Computed values

monoclinic zirconium(IV) oxide, Niᵢ; DD-RSH-CAM (remark: a lower state may be missing; this method missed its lab check on levels); ZPL (h⁺ capture at q = +1): 4.03 eV; relaxation energy for hole capture in charge state +1: 1.08 eV; mean phonon energy of the q → q + 1 hole-capture transition with q = +1: 65 meV; lower-bound Huang-Rhys factor for capture of a hole by the defect with charge +1: 16.6; classical barrier height E_b for nonradiative h⁺ capture at q = +1: 2.01 eV; emission peak energy for radiative hole capture in charge state +1: 2.95 eV
α-aluminum(III) oxide, Se_O; r2SCAN with HSE06 band edges; zero-phonon energy for electron capture at a centre of charge +1: 5.57 eV; relaxation energy for electron capture in charge state +1: 1.15 eV; average vibrational quantum for electron capture by a centre of charge +1: 80 meV; lower bound on the HR factor for electron capture at charge +1: 14.3; classical barrier for electron capture by multiphonon emission at a center of charge +1: 4.25 eV; emission FWHM at 300 K for electron capture in charge state +1: 0.75 eV
cadmium(II) telluride (CdTe), Fe_Cd; r2SCAN+rVV10 with HSE06 band edges (remark: this method missed its lab check on levels); zero-phonon energy for electron capture at a centre of charge +1: 1.14 eV; relaxation energy for electron capture in charge state +1: 0.15 eV; average vibrational quantum for electron capture by a centre of charge +1: 16 meV; lower bound on the HR factor for electron capture at charge +1: 9.1; classical barrier for electron capture by multiphonon emission at a center of charge +1: 1.65 eV; emission FWHM at 300 K for electron capture in charge state +1: 0.21 eV
2H-molybdenum(IV) selenide (P6₃/mmc), Br_Se; DD-RSH-CAM (remark: this method missed its lab check on levels); ZPL (h⁺ capture at q = 0): 0.89 eV; relaxation energy for hole capture in charge state 0: 0.17 eV; mean phonon energy of the q → q + 1 hole-capture transition with q = 0: 26 meV; lower-bound Huang-Rhys factor for capture of a hole by the defect with charge 0: 6.5; classical barrier height E_b for nonradiative h⁺ capture at q = 0: 0.77 eV; emission peak energy for radiative hole capture in charge state 0: 0.72 eV
boron nitride (BN) (F-43m), Mo_B; HSE; ZPL (h⁺ capture at q = 0): 3.71 eV; relaxation energy for hole capture in charge state 0: 0.46 eV; mean phonon energy of the q → q + 1 hole-capture transition with q = 0: 117 meV; lower-bound Huang-Rhys factor for capture of a hole by the defect with charge 0: 3.9; classical barrier height E_b for nonradiative h⁺ capture at q = 0: 5.76 eV; emission peak energy for radiative hole capture in charge state 0: 3.25 eV
3C-carborundum (F-43m), Wᵢ; DD-RSH-CAM (remark: a lower state may be missing; this method missed its lab check on levels); zero-phonon energy for electron capture at a centre of charge +2: 1.25 eV; relaxation energy for electron capture in charge state +2: 0.37 eV; average vibrational quantum for electron capture by a centre of charge +2: 66 meV; lower bound on the HR factor for electron capture at charge +2: 5.7; classical barrier for electron capture by multiphonon emission at a center of charge +2: 0.53 eV; luminescence band maximum for radiative capture of an electron by the defect with charge +2: 0.88 eV
zinc monoselenide (ZnSe), Ag_Zn; DD-RSH-CAM (remark: this method missed its lab check on levels); zero-phonon energy for electron capture at a centre of charge 0: 2.39 eV; relaxation energy for electron capture in charge state 0: 0.19 eV; average vibrational quantum for electron capture by a centre of charge 0: 25 meV; lower bound on the HR factor for electron capture at charge 0: 7.7; classical barrier for electron capture by multiphonon emission at a center of charge 0: 6.29 eV; luminescence band maximum for radiative capture of an electron by the defect with charge 0: 2.20 eV
ceria (ceric oxide) (Fm-3m), F_O; HSE (remark: this method missed its lab check on levels); ZPL (h⁺ capture at q = 0): 2.99 eV; relaxation energy for hole capture in charge state 0: 0.74 eV; mean phonon energy of the q → q + 1 hole-capture transition with q = 0: 64 meV; lower-bound Huang-Rhys factor for capture of a hole by the defect with charge 0: 11.6; classical barrier height E_b for nonradiative h⁺ capture at q = 0: 1.72 eV; emission peak energy for radiative hole capture in charge state 0: 2.25 eV
hexagonal La2O3 (P-3m1), interstitial Ru; DD-RSH-CAM (remark: a lower state may be missing; this method missed its lab check on levels); zero-phonon energy for electron capture at a centre of charge +3: 3.95 eV; relaxation energy for electron capture in charge state +3: 0.94 eV; average vibrational quantum for electron capture by a centre of charge +3: 56 meV; lower bound on the HR factor for electron capture at charge +3: 16.8; classical barrier for electron capture by multiphonon emission at a center of charge +3: 2.41 eV; luminescence band maximum for radiative capture of an electron by the defect with charge +3: 3.01 eV
ordered Hf₀.₅Zr₀.₅O₂ (Cmmm), Al_Hf; r2SCAN with HSE06 band edges + a polaron self-interaction correction (remark: this method missed its lab check on levels); zero-phonon energy for electron capture at a centre of charge 0: 4.42 eV; relaxation energy for electron capture in charge state 0: 1.41 eV; average vibrational quantum for electron capture by a centre of charge 0: 52 meV; lower bound on the HR factor for electron capture at charge 0: 27.3; classical barrier for electron capture by multiphonon emission at a center of charge 0: 1.60 eV; emission FWHM at 300 K for electron capture in charge state 0: 0.73 eV
cubic boron monoarsenide, Cᵢ; DD-RSH-CAM (remark: a lower state may be missing; a charge may not be stable; this method missed its lab check on levels); ZPL (h⁺ capture at q = -1): 1.01 eV; relaxation energy for hole capture in charge state -1: 0.23 eV; mean phonon energy of the q → q + 1 hole-capture transition with q = -1: 43 meV; lower-bound Huang-Rhys factor for capture of a hole by the defect with charge -1: 5.4; classical barrier height E_b for nonradiative h⁺ capture at q = -1: 0.65 eV; emission peak energy for radiative hole capture in charge state -1: 0.78 eV
InAl7N8 (Cm), interstitial As, an ordered alloy; HSE (remark: a lower state may be missing; this method missed its lab check on levels); zero-phonon energy for electron capture at a centre of charge +1: 2.46 eV; relaxation energy for electron capture in charge state +1: 0.70 eV; average vibrational quantum for electron capture by a centre of charge +1: 80 meV; lower bound on the HR factor for electron capture at charge +1: 8.7; classical barrier for electron capture by multiphonon emission at a center of charge +1: 1.10 eV; luminescence band maximum for radiative capture of an electron by the defect with charge +1: 1.76 eV
tetragonal perovskite barium metatitanate, Mgᵢ; DD-RSH-CAM (remark: the perfect host is probably unstable at 0 K; a lower state may be missing; this method missed its lab check on levels); ZPL (h⁺ capture at q = +1): 3.84 eV; relaxation energy for hole capture in charge state +1: 1.02 eV; mean phonon energy of the q → q + 1 hole-capture transition with q = +1: 87 meV; lower-bound Huang-Rhys factor for capture of a hole by the defect with charge +1: 11.7; classical barrier height E_b for nonradiative h⁺ capture at q = +1: 1.95 eV; emission peak energy for radiative hole capture in charge state +1: 2.82 eV
HfO2 (Pca21), Se on O's site, on the 4a site with 3 Hf + 1 O neighbours at a mean 2.21 Å; r2SCAN with HSE06 band edges; zero-phonon energy for electron capture at a centre of charge +2: 4.00 eV; relaxation energy for electron capture in charge state +2: 2.49 eV; average vibrational quantum for electron capture by a centre of charge +2: 48 meV; lower bound on the HR factor for electron capture at charge +2: 51.8; classical barrier for electron capture by multiphonon emission at a center of charge +2: 0.23 eV; emission FWHM at 300 K for electron capture in charge state +2: 0.95 eV
normal spinel magnesium aluminium oxide, N_O; r2SCAN with HSE06 band edges (remark: this method missed its lab check on levels); zero-phonon energy for electron capture at a centre of charge 0: 4.29 eV; relaxation energy for electron capture in charge state 0: 1.32 eV; average vibrational quantum for electron capture by a centre of charge 0: 80 meV; lower bound on the HR factor for electron capture at charge 0: 16.6; classical barrier for electron capture by multiphonon emission at a center of charge 0: 1.67 eV; emission FWHM at 300 K for electron capture in charge state 0: 0.80 eV
beta-trisilicon tetranitride, K_Si; HSE; zero-phonon energy for electron capture at a centre of charge -2: 3.09 eV; relaxation energy for electron capture in charge state -2: 0.89 eV; average vibrational quantum for electron capture by a centre of charge -2: 94 meV; lower bound on the HR factor for electron capture at charge -2: 9.6; classical barrier for electron capture by multiphonon emission at a center of charge -2: 1.34 eV; luminescence band maximum for radiative capture of an electron by the defect with charge -2: 2.19 eV